Computed values

Zn2TeSe in Cm by r2SCAN+SOC -> number density of carriers of each sign without doping at 900 K 1.8e+15 per cm³
CaF2-type UN2 by HSE06+SOC -> number density of carriers of each sign without doping at 900 K 2.5e+17 per cm³
platinum sulfide PtS2 in R-3m by r2SCAN+SOC (remark: The undoped crystal's own electrons and holes change the coefficient by 10 μV/K or more up to 10¹⁸ per cm³ at 900 K, and the second set's often at heavier doping and lower temperature too. Those values hang on the gap, and on giving electrons and holes the same relaxation time. r2SCAN usually makes a gap too narrow. HSE06 gives these bands a gap of 1.77 eV) -> number density of carriers of each sign without doping at 600 K 4.3e+15 per cm³, number density of carriers of each sign without doping at 900 K 3.9e+17 per cm³
Ti-Fe-Co-Ga compound TiFeCoGa in F-43m by r2SCAN+SOC (remark: The undoped crystal's own electrons and holes change the coefficient by 10 μV/K or more up to 10¹⁹ per cm³ at 300 K, up to 10²⁰ at 600 K and up to 10²⁰ at 900 K, and the second set's often at heavier doping and lower temperature too. Those values hang on the gap, and on giving electrons and holes the same relaxation time. HSE06 gives these bands a gap of 1.01 eV) -> number density of carriers of each sign without doping at 300 K 1.4e+19 per cm³, number density of carriers of each sign without doping at 600 K 8.4e+19 per cm³, number density of carriers of each sign without doping at 900 K 2.1e+20 per cm³
MgPTe3 in C2/m by r2SCAN+SOC (remark: The undoped crystal's own electrons and holes change the coefficient by 10 μV/K or more up to 10¹⁸ per cm³ at 900 K, and the second set's often at heavier doping and lower temperature too. Those values hang on the gap, and on giving electrons and holes the same relaxation time. r2SCAN usually makes a gap too narrow. HSE06 gives these bands a gap of 1.44 eV) -> number density of carriers of each sign without doping at 600 K 4.6e+15 per cm³, number density of carriers of each sign without doping at 900 K 2.9e+17 per cm³
hafnium tin sulfide HfSnS3 in Pnma by r2SCAN+SOC (remark: The undoped crystal's own electrons and holes change the coefficient by 10 μV/K or more up to 10¹⁸ per cm³ at 900 K, and the second set's often at heavier doping and lower temperature too. Those values hang on the gap, and on giving electrons and holes the same relaxation time. r2SCAN usually makes a gap too narrow. HSE06 gives these bands a gap of 1.67 eV) -> number density of carriers of each sign without doping at 600 K 6.1e+14 per cm³, number density of carriers of each sign without doping at 900 K 7e+16 per cm³
Sr2ZnHfS5 in Cmc21 by HSE06+SOC -> number density of carriers of each sign without doping at 900 K 6.7e+14 per cm³
Hg4Te3S in P-4m2 by HSE06+SOC -> number density of carriers of each sign without doping at 300 K 9e+17 per cm³, number density of carriers of each sign without doping at 600 K 3.9e+18 per cm³, number density of carriers of each sign without doping at 900 K 8.9e+18 per cm³
BiSiSe3 in R-3 by HSE06+SOC -> number density of carriers of each sign without doping at 600 K 1.6e+16 per cm³, number density of carriers of each sign without doping at 900 K 3.7e+17 per cm³
Pt2SeS3 in C2/m by r2SCAN+SOC (remark: The undoped crystal's own electrons and holes change the coefficient by 10 μV/K or more up to 10¹⁹ per cm³ at 900 K, and the second set's often at heavier doping and lower temperature too. Those values, of which some even have their sign reversed, hang on the gap, and on giving electrons and holes the same relaxation time. r2SCAN usually makes a gap too narrow. HSE06 gives these bands a gap of 1.45 eV) -> number density of carriers of each sign without doping at 600 K 2.6e+16 per cm³, number density of carriers of each sign without doping at 900 K 1.2e+18 per cm³
magnesium cadmium oxide MgCd2O3 in P-3m1 by r2SCAN+SOC (remark: The undoped crystal's own electrons and holes change the coefficient by 10 μV/K or more up to 10¹⁸ per cm³ at 900 K, and the second set's often at heavier doping and lower temperature too. Those values hang on the gap, and on giving electrons and holes the same relaxation time. r2SCAN usually makes a gap too narrow. HSE06 gives these bands a gap of 2.08 eV) -> number density of carriers of each sign without doping at 900 K 7.4e+16 per cm³
InCdPS in R3m by r2SCAN+SOC -> number density of carriers of each sign without doping at 600 K 1.9e+14 per cm³, number density of carriers of each sign without doping at 900 K 1.7e+16 per cm³
molybdenum sulfide MoS2 in P-6m2 by r2SCAN+SOC -> number density of carriers of each sign without doping at 900 K 5.9e+16 per cm³
C11H9CuIN3O in P-1 by r2SCAN+SOC (remark: The undoped crystal's own electrons and holes change the coefficient by 10 μV/K or more up to 10¹⁹ per cm³ at 900 K, and the second set's often at heavier doping and lower temperature too. Those values, of which some even have their sign reversed, hang on the gap, and on giving electrons and holes the same relaxation time. r2SCAN usually makes a gap too narrow. HSE06 gives these bands a gap of 2.62 eV; The holes are so heavy that they may hop rather than move in bands, which the calculation assumes) -> number density of carriers of each sign without doping at 900 K 4.4e+17 per cm³
In2SnTe4 in I-4 by r2SCAN+SOC (remark: The undoped crystal's own electrons and holes change the coefficient by 10 μV/K or more up to 10¹⁹ per cm³ at 600 K and up to 10¹⁹ at 900 K, and the second set's often at heavier doping and lower temperature too. Those values, of which some even have their sign reversed, hang on the gap, and on giving electrons and holes the same relaxation time. r2SCAN usually makes a gap too narrow. HSE06 gives these bands a gap of 0.66 eV) -> number density of carriers of each sign without doping at 300 K 4.5e+15 per cm³, number density of carriers of each sign without doping at 600 K 8.4e+17 per cm³, number density of carriers of each sign without doping at 900 K 6.6e+18 per cm³
GeS in P4/nmm by HSE06+SOC -> number density of carriers of each sign without doping at 600 K 8.8e+14 per cm³, number density of carriers of each sign without doping at 900 K 8.8e+16 per cm³
AlB2-type ZrB2 by HSE06+SOC -> number density of carriers of each sign without doping at 300 K 1.3e+21 per cm³, number density of carriers of each sign without doping at 600 K 1.4e+21 per cm³, number density of carriers of each sign without doping at 900 K 1.4e+21 per cm³
BaSr3Si2 in Pmc21 by HSE06+SOC -> number density of carriers of each sign without doping at 300 K 1.4e+14 per cm³, number density of carriers of each sign without doping at 600 K 1.1e+17 per cm³, number density of carriers of each sign without doping at 900 K 1.8e+18 per cm³
lanthanum indium sulfide LaInS3 in Pnma by r2SCAN+SOC (remark: The undoped crystal's own electrons and holes change the coefficient by 10 μV/K or more up to 10¹⁸ per cm³ at 900 K, and the second set's often at heavier doping and lower temperature too. Those values hang on the gap, and on giving electrons and holes the same relaxation time. r2SCAN usually makes a gap too narrow. HSE06 gives these bands a gap of 1.79 eV) -> number density of carriers of each sign without doping at 900 K 6.5e+16 per cm³
SnCdAg2SeS3 in Cm by r2SCAN+SOC (remark: The undoped crystal's own electrons and holes change the coefficient by 10 μV/K or more up to 10¹⁸ per cm³ at 600 K and up to 10¹⁹ at 900 K, and the second set's often at heavier doping and lower temperature too. Those values, of which some even have their sign reversed, hang on the gap, and on giving electrons and holes the same relaxation time. r2SCAN usually makes a gap too narrow. HSE06 gives these bands a gap of 1.14 eV) -> number density of carriers of each sign without doping at 300 K 2.7e+14 per cm³, number density of carriers of each sign without doping at 600 K 1.5e+17 per cm³, number density of carriers of each sign without doping at 900 K 1.7e+18 per cm³
Mo2WTe4Se2 in P3m1 by r2SCAN+SOC (remark: The undoped crystal's own electrons and holes change the coefficient by 10 μV/K or more up to 10¹⁹ per cm³ at 600 K and up to 10²⁰ at 900 K, and the second set's often at heavier doping and lower temperature too. Those values, of which some even have their sign reversed, hang on the gap, and on giving electrons and holes the same relaxation time. r2SCAN usually makes a gap too narrow. HSE06 gives these bands a gap of 0.71 eV) -> number density of carriers of each sign without doping at 300 K 2.6e+15 per cm³, number density of carriers of each sign without doping at 600 K 8.1e+17 per cm³, number density of carriers of each sign without doping at 900 K 7.6e+18 per cm³
niobium sulfide Nb3S5 in P1 by HSE06+SOC -> number density of carriers of each sign without doping at 300 K 2.5e+19 per cm³, number density of carriers of each sign without doping at 600 K 7e+19 per cm³, number density of carriers of each sign without doping at 900 K 1.4e+20 per cm³
magnesium hafnium platinum antimonide MgHfPt2Sb2 in I-42d by HSE06+SOC -> number density of carriers of each sign without doping at 300 K 2e+17 per cm³, number density of carriers of each sign without doping at 600 K 2e+18 per cm³, number density of carriers of each sign without doping at 900 K 7.2e+18 per cm³
Ge7Si25 in P1 by r2SCAN+SOC (remark: The undoped crystal's own electrons and holes change the coefficient by 10 μV/K or more up to 10¹⁹ per cm³ at 900 K, and the second set's often at heavier doping and lower temperature too. Those values hang on the gap, and on giving electrons and holes the same relaxation time. r2SCAN usually makes a gap too narrow. HSE06 gives these bands a gap of 1.04 eV) -> number density of carriers of each sign without doping at 600 K 6.8e+16 per cm³, number density of carriers of each sign without doping at 900 K 1.4e+18 per cm³
copper zinc tin sulfide Cu2ZnSnS4 in P-42c by HSE06+SOC -> number density of carriers of each sign without doping at 900 K 1.6e+16 per cm³
CuGeSiP3 in Cm by HSE06+SOC -> number density of carriers of each sign without doping at 300 K 1.5e+16 per cm³, number density of carriers of each sign without doping at 600 K 1.7e+18 per cm³, number density of carriers of each sign without doping at 900 K 1.1e+19 per cm³
indium gallium nitride InGa2N3 in Cmc21 by r2SCAN+SOC -> number density of carriers of each sign without doping at 900 K 8.1e+15 per cm³
calcium zinc silicide CaZnSi in P63/mmc by HSE06+SOC -> number density of carriers of each sign without doping at 300 K 1.1e+20 per cm³, number density of carriers of each sign without doping at 600 K 1.5e+20 per cm³, number density of carriers of each sign without doping at 900 K 2e+20 per cm³
CaAl2Si2-type Mg2BaAs2 by r2SCAN+SOC -> number density of carriers of each sign without doping at 900 K 3e+16 per cm³
GeSb2Te4 in R3m by r2SCAN+SOC (remark: The undoped crystal's own electrons and holes change the coefficient by 10 μV/K or more up to 10¹⁹ per cm³ at 300 K, up to 10²⁰ at 600 K and up to 10²⁰ at 900 K, and the second set's often at heavier doping and lower temperature too. Those values hang on the overlap, and on giving electrons and holes the same relaxation time. r2SCAN can close a real gap. HSE06 gives these bands no gap) -> number density of carriers of each sign without doping at 300 K 1.5e+19 per cm³, number density of carriers of each sign without doping at 600 K 2.9e+19 per cm³, number density of carriers of each sign without doping at 900 K 6e+19 per cm³
gallium aluminum antimonide Ga2AlSb3 in I-4m2 by HSE06+SOC -> number density of carriers of each sign without doping at 600 K 1.7e+15 per cm³, number density of carriers of each sign without doping at 900 K 9.7e+16 per cm³
SnCdAg2Se2S2 in Fmm2 by HSE06+SOC -> number density of carriers of each sign without doping at 600 K 2.6e+15 per cm³, number density of carriers of each sign without doping at 900 K 1.1e+17 per cm³